Calculated properties

Bi_Mo defect in a free-standing 2H-MoS₂ monolayer by HSE06 hybrid DFT (remark: a lower bound, as the guest's own compounds aren't counted; not checked against measurements) -> neutral-state formation energy at Mo-rich chemical potentials, with solid bismuth as the Bi source 6.98 eV, neutral-state formation energy at S-rich chemical potentials, with solid bismuth as the Bi source 4.06 eV
adjacent V_W–H_ad pair in a free-standing 2H-WSe₂ monolayer by r2SCAN+rVV10 (remark: not checked against measurements) -> formation energy when neutral (from H2 gas and bcc W) 5.23 eV
Fe_S defect in a free-standing 2H-WS₂ monolayer by r2SCAN+rVV10 (remark: not checked against measurements) -> formation energy in the neutral charge state (chemical potentials from bcc Fe and α-S) 4.36 eV